{"formula": "amorphous Sb5Te85Se10", "xc": "r2SCAN+rVV10", "remark": "a learned potential made the glass", "density [g/cm³]": 5.670, "Young's modulus [GPa]": 19.0, "mean coordination": 2.30, "mean bond length [Å]": 2.818, "formation energy [eV/atom]": 0.0991}
{"formula": "hafnium aluminum oxynitride glass (Al/(Hf+Al) = 0.37, N/(N+O) = 0.47)", "xc": "r²SCAN", "remark": "a learned potential made the glass", "static dielectric constant": 18.7}
{"formula": "Se0.58S0.28Ge0.14 glass", "xc": "r2SCAN+rVV10", "remark": "a learned potential made the glass", "density [g/cm³]": 3.621, "Young's modulus [GPa]": 11.7, "mean coordination": 2.28, "mean bond length [Å]": 2.299, "formation energy [eV/atom]": -0.0425}
{"formula": "In0.73Si0.27O1.64 glass", "xc": "r2SCAN+rVV10", "remark": "a learned potential made the glass", "density [g/cm³]": 5.755, "Young's modulus [GPa]": 98.3, "mean coordination of the cations": 5.23, "mean bond length [Å]": 2.048, "formation energy [eV/atom]": -2.14}
{"formula": "La0.41Zr0.39Sr0.2O1.59 glass", "xc": "r²SCAN", "remark": "a learned potential made the glass", "static dielectric constant": 22.6}
{"formula": "Si0.4H0.36N0.19O0.05 glass (2.348 g/cm3)", "xc": "r²SCAN", "remark": "a learned potential made the glass", "static dielectric constant": 8.73}
{"formula": "amorphous Si81Y19 oxide", "xc": "r²SCAN", "remark": "a learned potential made the glass", "static dielectric constant": 5.88}
{"formula": "Se0.67Sb0.23Ge0.1 glass", "xc": "r2SCAN with HSE06's shift", "remark": "a learned potential made the glass", "refractive index at 1550 nm": 3.004}